compound	symmetry	theory	result
IrTeSe$_{2}$	P1, triclinic	DFT (r2SCAN)	iridium 5d density of states at the Fermi energy per eV per iridium atom 0.025; tellurium 5s density of states at the Fermi energy per eV per tellurium atom 0.002; tellurium 5p density of states at the Fermi energy per eV per tellurium atom 0.032; selenium 4p density of states at the Fermi energy per eV per selenium atom 0.033
Hf4Au2CN	P-3m1	DFT (r2SCAN)	hafnium 5d density of states at the Fermi energy per eV per hafnium atom 0.78; gold 5d density of states at the Fermi energy per eV per gold atom 0.11; carbon 2p density of states at the Fermi energy per eV per carbon atom 0.16; nitrogen 2p density of states at the Fermi energy per eV per nitrogen atom 0.089
In$_{3}$Pd$_{5}$	Pbam, orthorhombic	DFT (r2SCAN)	palladium 4d density of states at the Fermi energy per eV per palladium atom 0.31; indium 5s density of states at the Fermi energy per eV per indium atom 0.053; indium 5p density of states at the Fermi energy per eV per indium atom 0.40
CoFeCrSi	F-43m, cubic	DFT (r2SCAN)	chromium 3d density of states at the Fermi energy per eV per chromium atom 0.96; iron 3d density of states at the Fermi energy per eV per iron atom 0.62; cobalt 3d density of states at the Fermi energy per eV per cobalt atom 0.085; silicon 3p density of states at the Fermi energy per eV per silicon atom 0.11
RuNi$_{14}$Co	Amm2, orthorhombic	DFT (r2SCAN)	cobalt 3d density of states at the Fermi energy per eV per cobalt atom 0.92; nickel 3d density of states at the Fermi energy per eV per nickel atom 1.01; ruthenium 4d density of states at the Fermi energy per eV per ruthenium atom 0.71
Ga$_{6}$Cu$_{6}$Y	Immm, orthorhombic	DFT (r2SCAN)	yttrium 4d density of states at the Fermi energy per eV per yttrium atom 0.50; copper 3d density of states at the Fermi energy per eV per copper atom 0.077; gallium 4s density of states at the Fermi energy per eV per gallium atom 0.042; gallium 4p density of states at the Fermi energy per eV per gallium atom 0.21
La2ZnP4	P-4m2	DFT (r2SCAN)	lanthanum 5d density of states at the Fermi energy per eV per lanthanum atom 0.12; lanthanum 4f density of states at the Fermi energy per eV per lanthanum atom 0.043; zinc 3d density of states at the Fermi energy per eV per zinc atom 0.017; phosphorus 3p density of states at the Fermi energy per eV per phosphorus atom 0.26
GaRuSc$_{2}$	P4/mmm, tetragonal	DFT (r2SCAN)	scandium 3d density of states at the Fermi energy per eV per scandium atom 0.46; ruthenium 4d density of states at the Fermi energy per eV per ruthenium atom 0.26; gallium 4s density of states at the Fermi energy per eV per gallium atom 0.025; gallium 4p density of states at the Fermi energy per eV per gallium atom 0.27
HfNbNiGe2	C2/m	DFT (r2SCAN)	hafnium 5d density of states at the Fermi energy per eV per hafnium atom 0.64; niobium 4d density of states at the Fermi energy per eV per niobium atom 0.87; nickel 3d density of states at the Fermi energy per eV per nickel atom 0.44; germanium 4s density of states at the Fermi energy per eV per germanium atom 0.008; germanium 4p density of states at the Fermi energy per eV per germanium atom 0.11
Pt$_{2}$IrV$_{3}$	Imma, orthorhombic	DFT (r2SCAN)	vanadium 3d density of states at the Fermi energy per eV per vanadium atom 0.89; iridium 5d density of states at the Fermi energy per eV per iridium atom 0.24; platinum 5d density of states at the Fermi energy per eV per platinum atom 0.16
Ag$_{3}$Mg$_{5}$Ca$_{2}$	Cmc2$_{1}$, orthorhombic	DFT (r2SCAN)	calcium 3d density of states at the Fermi energy per eV per calcium atom 0.65; silver 4d density of states at the Fermi energy per eV per silver atom 0.028
Zn$_{17}$Pr$_{2}$	P6$_{3}$/mmc, hexagonal	DFT (r2SCAN)	praseodymium 5d density of states at the Fermi energy per eV per praseodymium atom 0.73; zinc 3d density of states at the Fermi energy per eV per zinc atom 0.006
ZnPd$_{8}$La$_{3}$	R3m, rhombohedral	DFT (r2SCAN)	lanthanum 5d density of states at the Fermi energy per eV per lanthanum atom 0.48; lanthanum 4f density of states at the Fermi energy per eV per lanthanum atom 0.051; palladium 4d density of states at the Fermi energy per eV per palladium atom 0.16; zinc 3d density of states at the Fermi energy per eV per zinc atom 0.003
AlSc$_{5}$Sb$_{2}$	I4/mcm, tetragonal	DFT (r2SCAN)	scandium 3d density of states at the Fermi energy per eV per scandium atom 0.89; aluminum 3p density of states at the Fermi energy per eV per aluminum atom 0.18; antimony 5s density of states at the Fermi energy per eV per antimony atom 0.007; antimony 5p density of states at the Fermi energy per eV per antimony atom 0.064
Ga$_{4}$PdCa	Cmcm, orthorhombic	DFT (r2SCAN)	calcium 3d density of states at the Fermi energy per eV per calcium atom 0.27; palladium 4d density of states at the Fermi energy per eV per palladium atom 0.17; gallium 4s density of states at the Fermi energy per eV per gallium atom 0.059; gallium 4p density of states at the Fermi energy per eV per gallium atom 0.27
TmNi2Ge2	I4/mmm, No. 139	DFT (r2SCAN)	thulium 5d density of states at the Fermi energy per eV per thulium atom 0.64; nickel 3d density of states at the Fermi energy per eV per nickel atom 0.75; germanium 4s density of states at the Fermi energy per eV per germanium atom 0.038; germanium 4p density of states at the Fermi energy per eV per germanium atom 0.31
Am$_{6}$CrSi$_{2}$S$_{14}$	P3, trigonal	DFT (r2SCAN)	chromium 3d density of states at the Fermi energy per eV per chromium atom 0.052; americium 6d density of states at the Fermi energy per eV per americium atom 0.059; americium 5f density of states at the Fermi energy per eV per americium atom 1.35; silicon 3p density of states at the Fermi energy per eV per silicon atom 0.008; sulfur 3p density of states at the Fermi energy per eV per sulfur atom 0.14
AlVB	Cmcm, orthorhombic	DFT (r2SCAN)	vanadium 3d density of states at the Fermi energy per eV per vanadium atom 1.29; aluminum 3p density of states at the Fermi energy per eV per aluminum atom 0.13; boron 2p density of states at the Fermi energy per eV per boron atom 0.053
WTa$_{2}$	I4/mmm, tetragonal	DFT (r2SCAN)	tantalum 5d density of states at the Fermi energy per eV per tantalum atom 0.71; tungsten 5d density of states at the Fermi energy per eV per tungsten atom 0.85
ZrTiSbAs	P63mc	DFT (r2SCAN)	zirconium 4d density of states at the Fermi energy per eV per zirconium atom 0.47; titanium 3d density of states at the Fermi energy per eV per titanium atom 0.75; antimony 5s density of states at the Fermi energy per eV per antimony atom 0.005; antimony 5p density of states at the Fermi energy per eV per antimony atom 0.042; arsenic 4s density of states at the Fermi energy per eV per arsenic atom 0.001; arsenic 4p density of states at the Fermi energy per eV per arsenic atom 0.025
RuCoMgGe	F-43m, cubic	DFT (r2SCAN)	cobalt 3d density of states at the Fermi energy per eV per cobalt atom 0.37; ruthenium 4d density of states at the Fermi energy per eV per ruthenium atom 0.41; germanium 4s density of states at the Fermi energy per eV per germanium atom 0.023; germanium 4p density of states at the Fermi energy per eV per germanium atom 0.17
La$_{5}$CaP$_{6}$	C2/m, monoclinic	r²SCAN+rVV10	calcium 3d density of states at the Fermi energy per eV per calcium atom 0.19; lanthanum 5d density of states at the Fermi energy per eV per lanthanum atom 0.16; lanthanum 4f density of states at the Fermi energy per eV per lanthanum atom 0.12; phosphorus 3p density of states at the Fermi energy per eV per phosphorus atom 0.92
Hf4ZnGa10Al	P4mm	DFT (r2SCAN)	hafnium 5d density of states at the Fermi energy per eV per hafnium atom 0.42; zinc 3d density of states at the Fermi energy per eV per zinc atom 0.010; gallium 4s density of states at the Fermi energy per eV per gallium atom 0.035; gallium 4p density of states at the Fermi energy per eV per gallium atom 0.11; aluminum 3p density of states at the Fermi energy per eV per aluminum atom 0.092
Os$_{2}$ThSi$_{2}$	I4/mmm, tetragonal	DFT (r2SCAN)	thorium 6d density of states at the Fermi energy per eV per thorium atom 0.52; thorium 5f density of states at the Fermi energy per eV per thorium atom 0.27; osmium 5d density of states at the Fermi energy per eV per osmium atom 0.47; silicon 3p density of states at the Fermi energy per eV per silicon atom 0.17